## TaTi2N2 (I4/mmm)
DFT-r2SCAN results
ρ: 8.86 g/cm³
energy relative to the most stable decomposition products: 59 meV/atom
E_coh: 6.89 eV/atom
density of states at the Fermi energy: 0.70 per eV per atom

## GaFeNiZnO5 (P3m1)
r²SCAN+U results
ρ: 5.74 g/cm³
energy relative to the most stable decomposition products: 155 meV/atom

## KSr2Ni2O6 (I4/mmm)
r²SCAN+U results
ρ: 4.74 g/cm³
energy relative to the most stable decomposition products: 129 meV/atom
density of states at the Fermi energy: 0.43 per eV per atom

## MgNpTiO6 (P-31c)
DFT-r2SCAN results
ρ: 6.57 g/cm³
E_coh: 6.17 eV/atom

## InNi3P5 (P2/m), no spin
r²SCAN+rVV10 results
ρ: 5.63 g/cm³
E_coh: 4.22 eV/atom
density of states at the Fermi energy: 0.324 per eV per atom

## PdMnGe2 (P21/m)
DFT-r2SCAN results
ρ: 8.04 g/cm³
energy relative to the most stable decomposition products: 36 meV/atom
E_coh: 4.04 eV/atom
density of states at the Fermi energy: 0.29 per eV per atom

## Sn2NiTe3 (Cm)
r²SCAN+rVV10 results
ρ: 6.77 g/cm³
energy relative to the most stable decomposition products: 33 meV/atom
E_coh: 3.47 eV/atom
density of states at the Fermi energy: 0.37 per eV per atom

## Sn4Fe3V3 (C2/m)
DFT-r2SCAN results
ρ: 7.74 g/cm³
energy relative to the most stable decomposition products: 95 meV/atom
E_coh: 4.11 eV/atom
density of states at the Fermi energy: 0.58 per eV per atom